Calculated properties

## Ru(acac)2(CO)2 adsorbed on Ru(0001) precovered with 12.6 Si per nm², 1.59 nm² cell, acac: acetylacetonate
optB88-vdW//rev-vdW-DF2 results
remark: the same calculation in rev-vdW-DF2 missed its lab check on clean surfaces; the surface itself rearranges; an adsorbed state may be short-lived; the layer has a lower arrangement that the search missed; the search may have missed a lower arrangement of the layer
ΔE_ads (negative for stable adsorption): -1.30 eV
adsorption energy relative to that on the clean surface (positive = destabilized): 1.46 eV

## chd adsorbed on Rh(111) precovered with 1.9 (Cp) per nm², 1.57 nm² cell, chd: 1,3-cyclohexadiene
rev-vdW-DF2 results
remark: this method missed its lab check on clean surfaces
ΔE_ads (negative for stable adsorption): -2.15 eV

## Mo(PF3)6 on CO-precovered Mo(110) (8.0 CO/nm²), A = 1.75 nm²
rev-vdW-DF2 results
remark: this method missed its lab check on clean surfaces
ΔE_ads (negative for stable adsorption): -0.55 eV
adsorption energy relative to that on the clean surface (positive = destabilized): -0.11 eV

## CH3CH2OH on Ir(111) in the presence of preadsorbed EtCp (1.9 ligands/nm²), A = 1.61 nm²
RPBE//rev-vdW-DF2 results
remark: the same calculation in rev-vdW-DF2 missed its lab check on clean surfaces
ΔE_ads (negative for stable adsorption): -0.11 eV

## ZnEt2 adsorbed on bare anatase TiO2(001), molecularly adsorbed at 0.78 per nm²
r²SCAN+rVV10 results
remark: not checked against measurements; the real surface's reconstruction is left out; the surface is metastable, as it has a lower form; at best metastable, as a reacted form is lower in r2SCAN+rVV10; a bond of the surface opens
binding energy to the surface (negative if bound): -1.64 eV

## Al(CH3)2Cl* on RuAl(100) (Al-terminated) with 5.6 Cl per nm² pre-adsorbed, A = 1.07 nm²
rev-vdW-DF2 results
remark: this method missed its lab check on clean surfaces; the search may have missed a lower arrangement of the layer
ΔE_ads (negative for stable adsorption): -1.74 eV
adsorption energy relative to that on the clean surface (positive = destabilized): 0.03 eV

## hexafluorobutadiene adsorbed on bare bixbyite Y2O3(111), molecularly adsorbed at 0.52 per nm²
ωB97M-V//r²SCAN+rVV10 results
remark: not checked against measurements; at best metastable, as a reacted form is lower in r2SCAN+rVV10
binding energy to the surface (negative if bound): -3.15 eV